- TaCuNiPd [P21/m], (1,1) superlattice: PET-OMat-S (machine-learned potential) Hill shear modulus 64.74 GPa, isotropic Young's modulus in the Voigt–Reuss–Hill (VRH) scheme 174.7 GPa, highest phonon frequency at q = 0 for the cell used in the calculation 236.0 1/cm, isotropic Poisson ratio (VRH) 0.349, longitudinal wave speed cL in a polycrystal 4.767 km/s, isotropic aggregate VS 2.294 km/s
- TaW2 [Fd-3m]: MS-PBEl computed band gap 0.00 eV
- Nb5V5Pd2 [Pmmm], 1 + 1 superlattice: AM05 optical reflectance for 589 nm light 63.80 %, n(589 nm) 3.030, imaginary part of the refractive index at 589 nm 4.152, n(193 nm) 0.847, imaginary part of the refractive index at 193 nm 2.583
- FeCo2Ni2Pt [Amm2], 1 + 1 superlattice: DFT (PBEsol) mean interatomic distance between nickel and its 12 nearest neighbouring atoms 2.531 Å
- bismuth tantalate [I41/amd]: optB88-vdW (remark: doubtful: it includes the strain energy of another functional's geometry) ΔEf -2.34 eV atom⁻¹
- tetragonal silicon disulfide: GW (G0W0@r2SCAN) computed band gap 4.71 eV
- NbTaAl [P63/mmc]: PBEsol+DMFT largest long-lived d-shell local moment in the paramagnetic state 0.109 μB, max. instantaneous d moment 1.749 μB, quasiparticle mass enhancement 1/Z 1.053
- Ti2W2S5Se3 [Cm]: GFN1-xTB (tight binding) computed band gap 0.00 eV
- Co3Ni3Pt2 [Pmmm], (1,1) superlattice: MACE-MPA-0 (machine-learned potential) Hill shear modulus 106.9 GPa, isotropic Young's modulus in the Voigt–Reuss–Hill (VRH) scheme 276.2 GPa, isotropic Poisson ratio (VRH) 0.292, longitudinal wave speed cL in a polycrystal 5.385 km/s, isotropic aggregate VS 2.918 km/s, Debye temperature from elastic constants 420.1 K
- ScAgCdP2 [P3m1]: r2SCAN meta-GGA ΔEf -0.63 eV atom⁻¹
- rocksalt tantalum carbide: DFT-LDA near-Fermi-level density of states (DOS, window half-width ≈ 0.4 eV) 0.307 states/eV per atom
- L12 Ni3Ge [Pm-3m]: MACE-MPA-0 (machine-learned potential) mean atomic volume 11.4 Å³ per atom